| Formula | System | Method | Remark | Result |
|---|---|---|---|---|
| gaseous Pt(OH)(Me-amd) | name: (N,N'-dimethylacetamidinato)(hydroxo)platinum | binary-encounter-Bethe (BEB) theory on Hartree-Fock orbitals with an ωB97M-V threshold | not checked against measurements | ionization rate constant K_iz for Maxwellian electrons at T_e = 2 eV 7.1e-16 m³/s; ionization rate constant K_iz for Maxwellian electrons at T_e = 3 eV 4.8e-15 m³/s; ionization rate constant K_iz for Maxwellian electrons at T_e = 5 eV 2.8e-14 m³/s; ionization rate constant K_iz for Maxwellian electrons at T_e = 10 eV 1.4e-13 m³/s |
| gaseous BH2(SMe) | name: (methanethiolato)borane | binary-encounter-Bethe (BEB) theory on G0W0 levels//ωB97X-D3(BJ) | not checked against measurements | ionization rate constant K_iz for Maxwellian electrons at T_e = 2 eV 2.3e-16 m³/s; ionization rate constant K_iz for Maxwellian electrons at T_e = 3 eV 2e-15 m³/s; ionization rate constant K_iz for Maxwellian electrons at T_e = 5 eV 1.4e-14 m³/s; ionization rate constant K_iz for Maxwellian electrons at T_e = 10 eV 7e-14 m³/s |
| gaseous GeCl3(OSiH3) | name: trichloro(siloxy)germane | binary-encounter-Bethe (BEB) theory on G0W0 levels//ωB97X-D3(BJ) | not checked against measurements | ionization rate constant K_iz for Maxwellian electrons at T_e = 2 eV 2.3e-16 m³/s; ionization rate constant K_iz for Maxwellian electrons at T_e = 3 eV 2.6e-15 m³/s; ionization rate constant K_iz for Maxwellian electrons at T_e = 5 eV 2.1e-14 m³/s; ionization rate constant K_iz for Maxwellian electrons at T_e = 10 eV 1.2e-13 m³/s |
| gaseous MeCN | name: acetonitrile | binary-encounter-Bethe (BEB) theory on G0W0 levels//ωB97X-D3(BJ) | not checked against measurements | ionization rate constant K_iz for Maxwellian electrons at T_e = 2 eV 5.4e-17 m³/s; ionization rate constant K_iz for Maxwellian electrons at T_e = 3 eV 6.5e-16 m³/s; ionization rate constant K_iz for Maxwellian electrons at T_e = 5 eV 5.6e-15 m³/s; ionization rate constant K_iz for Maxwellian electrons at T_e = 10 eV 3.6e-14 m³/s |
| gaseous ZrCpMe3 | name: (cyclopentadienyl)trimethylzirconium | binary-encounter-Bethe (BEB) theory on G0W0 levels//ωB97X-D3(BJ) | not checked against measurements | ionization rate constant K_iz for Maxwellian electrons at T_e = 2 eV 1.1e-15 m³/s; ionization rate constant K_iz for Maxwellian electrons at T_e = 3 eV 7.6e-15 m³/s; ionization rate constant K_iz for Maxwellian electrons at T_e = 5 eV 4.4e-14 m³/s; ionization rate constant K_iz for Maxwellian electrons at T_e = 10 eV 2.1e-13 m³/s |
| gaseous OCH3 | name: methoxy radical | binary-encounter-Bethe (BEB) theory on G0W0 levels//ωB97X-D3(BJ) | not checked against measurements | ionization rate constant K_iz for Maxwellian electrons at T_e = 2 eV 4.7e-17 m³/s; ionization rate constant K_iz for Maxwellian electrons at T_e = 3 eV 5e-16 m³/s; ionization rate constant K_iz for Maxwellian electrons at T_e = 5 eV 4.1e-15 m³/s; ionization rate constant K_iz for Maxwellian electrons at T_e = 10 eV 2.6e-14 m³/s |
| gaseous GeFI3 | name: fluorotriiodogermane | binary-encounter-Bethe (BEB) theory on G0W0 levels//ωB97X-D3(BJ) | not checked against measurements | ionization rate constant K_iz for Maxwellian electrons at T_e = 2 eV 8.2e-16 m³/s; ionization rate constant K_iz for Maxwellian electrons at T_e = 3 eV 6.3e-15 m³/s; ionization rate constant K_iz for Maxwellian electrons at T_e = 5 eV 3.7e-14 m³/s; ionization rate constant K_iz for Maxwellian electrons at T_e = 10 eV 1.7e-13 m³/s |
| gaseous Ge2H4 | name: digermene | binary-encounter-Bethe (BEB) theory on G0W0 levels//ωB97X-D3(BJ) | not checked against measurements | ionization rate constant K_iz for Maxwellian electrons at T_e = 2 eV 8.9e-16 m³/s; ionization rate constant K_iz for Maxwellian electrons at T_e = 3 eV 5e-15 m³/s; ionization rate constant K_iz for Maxwellian electrons at T_e = 5 eV 2.4e-14 m³/s; ionization rate constant K_iz for Maxwellian electrons at T_e = 10 eV 9.6e-14 m³/s |
| gaseous IrMe(CO) | name: carbonyl(methyl)iridium | binary-encounter-Bethe (BEB) theory on G0W0 levels//ωB97X-D3(BJ) | not checked against measurements | ionization rate constant K_iz for Maxwellian electrons at T_e = 2 eV 9.8e-16 m³/s; ionization rate constant K_iz for Maxwellian electrons at T_e = 3 eV 5.6e-15 m³/s; ionization rate constant K_iz for Maxwellian electrons at T_e = 5 eV 2.8e-14 m³/s; ionization rate constant K_iz for Maxwellian electrons at T_e = 10 eV 1.2e-13 m³/s |
| gaseous WCl5(OiPr) | name: pentachloro(isopropoxo)tungsten | binary-encounter-Bethe (BEB) theory on G0W0 levels//ωB97X-D3(BJ) | not checked against measurements | ionization rate constant K_iz for Maxwellian electrons at T_e = 2 eV 6.3e-16 m³/s; ionization rate constant K_iz for Maxwellian electrons at T_e = 3 eV 5.9e-15 m³/s; ionization rate constant K_iz for Maxwellian electrons at T_e = 5 eV 4.2e-14 m³/s; ionization rate constant K_iz for Maxwellian electrons at T_e = 10 eV 2.2e-13 m³/s |
| gaseous MgCp(SH) | name: (cyclopentadienyl)(sulfanyl)magnesium | binary-encounter-Bethe (BEB) theory on G0W0 levels//ωB97X-D3(BJ) | not checked against measurements | ionization rate constant K_iz for Maxwellian electrons at T_e = 2 eV 8.9e-16 m³/s; ionization rate constant K_iz for Maxwellian electrons at T_e = 3 eV 6e-15 m³/s; ionization rate constant K_iz for Maxwellian electrons at T_e = 5 eV 3.3e-14 m³/s; ionization rate constant K_iz for Maxwellian electrons at T_e = 10 eV 1.5e-13 m³/s |
| gaseous SeHBr | name: bromohydridoselenium | binary-encounter-Bethe (BEB) theory on G0W0 levels//ωB97X-D3(BJ) | not checked against measurements | ionization rate constant K_iz for Maxwellian electrons at T_e = 2 eV 4e-16 m³/s; ionization rate constant K_iz for Maxwellian electrons at T_e = 3 eV 3e-15 m³/s; ionization rate constant K_iz for Maxwellian electrons at T_e = 5 eV 1.7e-14 m³/s; ionization rate constant K_iz for Maxwellian electrons at T_e = 10 eV 7.8e-14 m³/s |
| gaseous PdCl2(tmeda) | name: dichloro(tetramethylethylenediamine)palladium | binary-encounter-Bethe (BEB) theory on G0W0 levels//ωB97X-D3(BJ) | not checked against measurements | ionization rate constant K_iz for Maxwellian electrons at T_e = 2 eV 1.5e-15 m³/s; ionization rate constant K_iz for Maxwellian electrons at T_e = 3 eV 1e-14 m³/s; ionization rate constant K_iz for Maxwellian electrons at T_e = 5 eV 5.7e-14 m³/s; ionization rate constant K_iz for Maxwellian electrons at T_e = 10 eV 2.7e-13 m³/s |
| gaseous Hf(SH) | name: (sulfanyl)hafnium | binary-encounter-Bethe (BEB) theory on Hartree-Fock orbitals with an ωB97M-V threshold | not checked against measurements; its ionization threshold is unsure | ionization rate constant K_iz for Maxwellian electrons at T_e = 2 eV 2e-15 m³/s; ionization rate constant K_iz for Maxwellian electrons at T_e = 3 eV 9e-15 m³/s |
| gaseous FeCl2 | name: iron dichloride | binary-encounter-Bethe (BEB) theory on Hartree-Fock orbitals with an ωB97M-V threshold | not checked against measurements | ionization rate constant K_iz for Maxwellian electrons at T_e = 2 eV 1.4e-16 m³/s; ionization rate constant K_iz for Maxwellian electrons at T_e = 3 eV 1.5e-15 m³/s; ionization rate constant K_iz for Maxwellian electrons at T_e = 5 eV 1.1e-14 m³/s |
| gaseous SnCl4(NH3) | name: amminetetrachlorotin | binary-encounter-Bethe (BEB) theory on G0W0 levels//ωB97X-D3(BJ) | not checked against measurements | ionization rate constant K_iz for Maxwellian electrons at T_e = 2 eV 3.9e-16 m³/s; ionization rate constant K_iz for Maxwellian electrons at T_e = 3 eV 3.8e-15 m³/s; ionization rate constant K_iz for Maxwellian electrons at T_e = 5 eV 2.7e-14 m³/s; ionization rate constant K_iz for Maxwellian electrons at T_e = 10 eV 1.5e-13 m³/s |
| gaseous Mo(CO)2 | name: dicarbonylmolybdenum | binary-encounter-Bethe (BEB) theory on G0W0 levels//ωB97X-D3(BJ) | not checked against measurements; a ground state's spin is unsure | ionization rate constant K_iz for Maxwellian electrons at T_e = 2 eV 1.3e-15 m³/s; ionization rate constant K_iz for Maxwellian electrons at T_e = 3 eV 6.5e-15 m³/s; ionization rate constant K_iz for Maxwellian electrons at T_e = 5 eV 2.9e-14 m³/s; ionization rate constant K_iz for Maxwellian electrons at T_e = 10 eV 1.1e-13 m³/s |
| gaseous Ni(EtCp)F | name: (ethylcyclopentadienyl)fluoronickel | binary-encounter-Bethe (BEB) theory on G0W0 levels//ωB97X-D3(BJ) | not checked against measurements | ionization rate constant K_iz for Maxwellian electrons at T_e = 2 eV 4.5e-16 m³/s; ionization rate constant K_iz for Maxwellian electrons at T_e = 3 eV 3.6e-15 m³/s; ionization rate constant K_iz for Maxwellian electrons at T_e = 5 eV 2.3e-14 m³/s; ionization rate constant K_iz for Maxwellian electrons at T_e = 10 eV 1.3e-13 m³/s |
| gaseous ZnEt(NH2) | name: amido(ethyl)zinc | binary-encounter-Bethe (BEB) theory on G0W0 levels//ωB97X-D3(BJ) | not checked against measurements | ionization rate constant K_iz for Maxwellian electrons at T_e = 2 eV 3.6e-16 m³/s; ionization rate constant K_iz for Maxwellian electrons at T_e = 3 eV 2.7e-15 m³/s; ionization rate constant K_iz for Maxwellian electrons at T_e = 5 eV 1.6e-14 m³/s; ionization rate constant K_iz for Maxwellian electrons at T_e = 10 eV 8.2e-14 m³/s |
| gaseous TaOF | name: fluorooxotantalum | binary-encounter-Bethe (BEB) theory on G0W0 levels//ωB97X-D3(BJ) | not checked against measurements; spin-contaminated | ionization rate constant K_iz for Maxwellian electrons at T_e = 2 eV 4.7e-16 m³/s; ionization rate constant K_iz for Maxwellian electrons at T_e = 3 eV 2.7e-15 m³/s; ionization rate constant K_iz for Maxwellian electrons at T_e = 5 eV 1.4e-14 m³/s; ionization rate constant K_iz for Maxwellian electrons at T_e = 10 eV 6e-14 m³/s |
| gaseous CaMe | name: methylcalcium | binary-encounter-Bethe (BEB) theory on G0W0 levels//ωB97X-D3(BJ) | not checked against measurements | ionization rate constant K_iz for Maxwellian electrons at T_e = 2 eV 3e-15 m³/s; ionization rate constant K_iz for Maxwellian electrons at T_e = 3 eV 1.1e-14 m³/s; ionization rate constant K_iz for Maxwellian electrons at T_e = 5 eV 3.7e-14 m³/s; ionization rate constant K_iz for Maxwellian electrons at T_e = 10 eV 1.1e-13 m³/s |
| gaseous Ir(MeCp)(chd) | name: (1,3-cyclohexadiene)(methylcyclopentadienyl)iridium | binary-encounter-Bethe (BEB) theory on G0W0 levels//ωB97X-D3(BJ) | not checked against measurements | ionization rate constant K_iz for Maxwellian electrons at T_e = 2 eV 2.5e-15 m³/s; ionization rate constant K_iz for Maxwellian electrons at T_e = 3 eV 1.4e-14 m³/s; ionization rate constant K_iz for Maxwellian electrons at T_e = 5 eV 7.2e-14 m³/s; ionization rate constant K_iz for Maxwellian electrons at T_e = 10 eV 3.1e-13 m³/s |
| gaseous GaFBr | name: bromofluorogallium | binary-encounter-Bethe (BEB) theory on G0W0 levels//ωB97X-D3(BJ) | not checked against measurements | ionization rate constant K_iz for Maxwellian electrons at T_e = 2 eV 2.2e-16 m³/s; ionization rate constant K_iz for Maxwellian electrons at T_e = 3 eV 1.8e-15 m³/s; ionization rate constant K_iz for Maxwellian electrons at T_e = 5 eV 1.2e-14 m³/s; ionization rate constant K_iz for Maxwellian electrons at T_e = 10 eV 5.8e-14 m³/s |
| gaseous NbCl5(thf) | name: pentachloro(tetrahydrofuran)niobium | binary-encounter-Bethe (BEB) theory on G0W0 levels//ωB97X-D3(BJ) | not checked against measurements | ionization rate constant K_iz for Maxwellian electrons at T_e = 2 eV 6.9e-16 m³/s; ionization rate constant K_iz for Maxwellian electrons at T_e = 3 eV 6.5e-15 m³/s; ionization rate constant K_iz for Maxwellian electrons at T_e = 5 eV 4.5e-14 m³/s; ionization rate constant K_iz for Maxwellian electrons at T_e = 10 eV 2.4e-13 m³/s |
| gaseous BiF | name: bismuth monofluoride | binary-encounter-Bethe (BEB) theory on G0W0 levels//ωB97X-D3(BJ) | not checked against measurements | ionization rate constant K_iz for Maxwellian electrons at T_e = 2 eV 4.2e-16 m³/s; ionization rate constant K_iz for Maxwellian electrons at T_e = 3 eV 2.5e-15 m³/s; ionization rate constant K_iz for Maxwellian electrons at T_e = 5 eV 1.2e-14 m³/s; ionization rate constant K_iz for Maxwellian electrons at T_e = 10 eV 5.1e-14 m³/s |
| gaseous HfEtCl3 | name: trichloro(ethyl)hafnium | binary-encounter-Bethe (BEB) theory on G0W0 levels//ωB97X-D3(BJ) | not checked against measurements | ionization rate constant K_iz for Maxwellian electrons at T_e = 2 eV 3.6e-16 m³/s; ionization rate constant K_iz for Maxwellian electrons at T_e = 3 eV 3.6e-15 m³/s; ionization rate constant K_iz for Maxwellian electrons at T_e = 5 eV 2.6e-14 m³/s; ionization rate constant K_iz for Maxwellian electrons at T_e = 10 eV 1.4e-13 m³/s |
| gaseous MoCp2Me2 | name: bis(cyclopentadienyl)dimethylmolybdenum | binary-encounter-Bethe (BEB) theory on G0W0 levels//ωB97X-D3(BJ) | not checked against measurements | ionization rate constant K_iz for Maxwellian electrons at T_e = 2 eV 2.9e-15 m³/s; ionization rate constant K_iz for Maxwellian electrons at T_e = 3 eV 1.5e-14 m³/s; ionization rate constant K_iz for Maxwellian electrons at T_e = 5 eV 7.4e-14 m³/s; ionization rate constant K_iz for Maxwellian electrons at T_e = 10 eV 3.2e-13 m³/s |
| gaseous ZrF4(OH2) | name: aquatetrafluorozirconium | binary-encounter-Bethe (BEB) theory on G0W0 levels//ωB97X-D3(BJ) | not checked against measurements | ionization rate constant K_iz for Maxwellian electrons at T_e = 2 eV 3.7e-17 m³/s; ionization rate constant K_iz for Maxwellian electrons at T_e = 3 eV 6.1e-16 m³/s; ionization rate constant K_iz for Maxwellian electrons at T_e = 5 eV 6.5e-15 m³/s; ionization rate constant K_iz for Maxwellian electrons at T_e = 10 eV 4.9e-14 m³/s |
| gaseous IrClBr3 | name: tribromochloroiridium | binary-encounter-Bethe (BEB) theory on G0W0 levels//ωB97X-D3(BJ) | not checked against measurements; a ground state's spin is unsure | ionization rate constant K_iz for Maxwellian electrons at T_e = 2 eV 7.3e-16 m³/s; ionization rate constant K_iz for Maxwellian electrons at T_e = 3 eV 5.9e-15 m³/s; ionization rate constant K_iz for Maxwellian electrons at T_e = 5 eV 3.6e-14 m³/s; ionization rate constant K_iz for Maxwellian electrons at T_e = 10 eV 1.8e-13 m³/s |
| gaseous Co(NMe2) | name: (dimethylamido)cobalt | binary-encounter-Bethe (BEB) theory on G0W0 levels//ωB97X-D3(BJ) | not checked against measurements; a ground state's spin is unsure; spin-contaminated | ionization rate constant K_iz for Maxwellian electrons at T_e = 2 eV 9.4e-16 m³/s; ionization rate constant K_iz for Maxwellian electrons at T_e = 3 eV 5e-15 m³/s; ionization rate constant K_iz for Maxwellian electrons at T_e = 5 eV 2.4e-14 m³/s; ionization rate constant K_iz for Maxwellian electrons at T_e = 10 eV 1.1e-13 m³/s |
| gaseous SnH3I | name: trihydridoiodotin | binary-encounter-Bethe (BEB) theory on G0W0 levels//ωB97X-D3(BJ) | not checked against measurements | ionization rate constant K_iz for Maxwellian electrons at T_e = 2 eV 5.2e-16 m³/s; ionization rate constant K_iz for Maxwellian electrons at T_e = 3 eV 3.9e-15 m³/s; ionization rate constant K_iz for Maxwellian electrons at T_e = 5 eV 2.2e-14 m³/s; ionization rate constant K_iz for Maxwellian electrons at T_e = 10 eV 9.9e-14 m³/s |
| gaseous Ir(CO)(N2) | name: carbonyl(dinitrogen)iridium | binary-encounter-Bethe (BEB) theory on G0W0 levels//ωB97X-D3(BJ) | not checked against measurements | ionization rate constant K_iz for Maxwellian electrons at T_e = 2 eV 8.4e-16 m³/s; ionization rate constant K_iz for Maxwellian electrons at T_e = 3 eV 5e-15 m³/s; ionization rate constant K_iz for Maxwellian electrons at T_e = 5 eV 2.5e-14 m³/s; ionization rate constant K_iz for Maxwellian electrons at T_e = 10 eV 1.1e-13 m³/s |